DFT results

Formula & Symmetry & Case & Theory & Result \\
\hline
Al2 Hf1 Mg2 Na6 O12 Sn1 & #5 & - & r2SCAN & shear modulus μ 83 GPa; Young's modulus E 203 GPa \\
Fe1 Hf2 N4 & #194 & no spin & r2SCAN & ΔE$_{f}$ -1.04 eV/atom \\
LiPtRhO4 & Imma & N on O's site & the study of a defect (r2SCAN, against HSE06's band edges) & defect formation energy at mid-gap under the most favorable growth conditions 2.70 eV \\
Al4 As4 Se1 Zn1 & #160 & - & r2SCAN & ΔE$_{f}$ -0.67 eV/atom \\